Computed values

1. tetragonal VFeNi$_{2}$ (P4/mmm, #123), double counting: fixed, kelvin: 600: PBEsol+DMFT at 600 K with a fixed double counting percentage of magnetic-ion-derived states at the poorer edge of the DMFT gap E$_{g}$, reported as 0 if E$_{g}$ is zero or set by a wide band 0.0 %
2. cubic Li$_{4}$CrF$_{7}$ (F$\bar{4}$3m, #216): PBEsol+DMFT at 600 K percentage of magnetic-ion-derived states at the poorer edge of the DMFT gap E$_{g}$, reported as 0 if E$_{g}$ is zero or set by a wide band 90 %, mean persistent Cr moment (DMFT) 2.9 μ_B